Simulation summary

Calculations on amorphous HfO2 with 15.1 HCl nm⁻² adsorbed on the clean surface (surface area of 1.20 nm² per cell) with HSE06//r2SCAN+rVV10 (remark: a rebuilt layer, which a real surface needn't reach; one patch of a glass that a learned potential made) yield a vacuum-level shift ΔE_vac from the unmodified surface, with the slab-interior potential as reference of 1.15 eV.
With HSE06//r2SCAN+rVV10, we obtain for Cl-covered Si(100) at 10.2 Cl atoms/nm², starting from the clean p(2×2) buckled-dimer surface (surface area of 1.18 nm² per cell) (remark: a rebuilt layer, which a real surface needn't reach; r2SCAN+rVV10 missed its lab check on level shifts) a vacuum-level shift ΔE_vac from the unmodified surface, with the slab-interior potential as reference of 0.83 eV.
With rev-vdW-DF2//r2SCAN+rVV10, we obtain for initially clean monoclinic ZrO2(-111) with 5.3 O per nm² each replaced by 2 Br (surface area of 1.33 nm² per cell) (remark: a rebuilt layer, which a real surface needn't reach) a vacuum-level shift ΔE_vac from the unmodified surface, with the slab-interior potential as reference of 1.71 eV.
Calculations on F-containing amorphous Al2O3 (restructured, HF uptake of 3.6 molecules nm⁻²) (surface area of 1.11 nm² per cell) with rev-vdW-DF2//r2SCAN+rVV10 (remark: a rebuilt layer, which a real surface needn't reach; one patch of a glass that a learned potential made) yield a vacuum-level shift ΔE_vac from the unmodified surface, with the slab-interior potential as reference of -0.15 eV.
With rev-vdW-DF2//r2SCAN+rVV10, we obtain for OH-terminated α-quartz SiO2(0001) (9.7 geminal OH per nm²) after uptake of 4.2 HF per nm² (surface area of 1.44 nm² per cell) (remark: a rebuilt layer, which a real surface needn't reach) a vacuum-level shift ΔE_vac from the unmodified surface, with the slab-interior potential as reference of -0.49 eV.
With r2SCAN+rVV10, we obtain for AlN(0001), with NH2 on three in four of the top Al atoms and NH3 on the rest, after replacing 6.0 NH2 per nm² by Br (1.00 nm² cell) (remark: a rebuilt layer, which a real surface needn't reach; the polar slab has an unscreened field) a vacuum-level shift ΔE_vac from the unmodified surface, with the slab-interior potential as reference of 1.60 eV.
Calculations on F-terminated rutile SnO2(110) (terminal fluorine 4.7 nm⁻², bridging fluorine 4.7 nm⁻²) with HF then adsorbed at a coverage of 1.6 nm⁻² (surface area of 1.29 nm² per cell) with HSE06//r2SCAN+rVV10 (remark: sensitive to the slab's thickness) yield a vacuum-level shift ΔE_vac from the unmodified surface, with the slab-interior potential as reference of -0.01 eV.
Calculations on Si0.5Ge0.5(100)-(2×1), with one H on each dimer atom, after adsorbing 2.4 HCl per nm² (1.23 nm² cell) with r2SCAN+rVV10 (remark: a rebuilt layer, which a real surface needn't reach; one random arrangement of the alloy; this method missed its lab check on level shifts) yield a vacuum-level shift ΔE_vac from the unmodified surface, with the slab-interior potential as reference of 0.31 eV.